Q: What does r2SCAN ΔSCF on r2SCAN+rVV10 geometries give for a C atom (in a molecule with no bond to the surface; bonded to 3 H and Si; C-Si 1.84 Å) of intact adsorbed SiMe3Cl on amorphous Al2O3 surface at a coverage of 7.2 OH per nm² (surface coverage 0.90 nm⁻²) (remark: its lab check passed, but had no case like this; one small patch, and a learned potential made the glass; the surface is metastable, as it has a lower form; at best metastable, as a reacted form is lower)?
A: The C 1s XPS peak position on a binding-energy scale zeroed at the adsorbate-free surface's vacuum level and calibrated with one measured line is 288.55 eV.

Task: estimate the r2SCAN+rVV10 result for a (001)-oriented ferroelectric BaTiO3 film (P4mm) sandwiched between short-circuited cobalt-terminated CoAl(001) electrodes (16 cation planes thick, ending in TiO2 below and BaO above, CsCl-type CoAl strained to fit the film, abrupt single-domain model, polarized toward the top interface, planes counted from the interface that the polarization points away from) (remark: not checked against measurements).
Answer: average Bader charge of the cations in cation plane 7 2.30 e, average Bader charge of the cations in cation plane 8 1.56 e, average Bader charge of the cations in cation plane 9 2.30 e, average Bader charge of the cations in cation plane 10 1.56 e, average Bader charge of the cations in cation plane 11 2.30 e and average Bader charge of the cations in cation plane 12 1.56 e